First-principles data

GGA-PBE predicts that RuMo intermetallic [P-6m2] has a basal-plane resistivity scaling figure of merit (ρ0λ) of 5.327 10⁻¹⁶ Ω m² and a ρ0 × λ (∥ c) of 7.243 10⁻¹⁶ Ω m².

GGA-PBE gives SrPbNb2O6 (strontium lead niobium oxide) [P4/mmm] (+3% (001) biaxial strain, out-of-plane dimension fixed) an electronic DOS in a window of about ±0.2 eV centered on the Fermi energy of 0.351 states/eV per atom, an E_strained − E_unstrained of 28.64 meV atom⁻¹ and an average in-plane stress (tensile positive) of 10.56 GPa.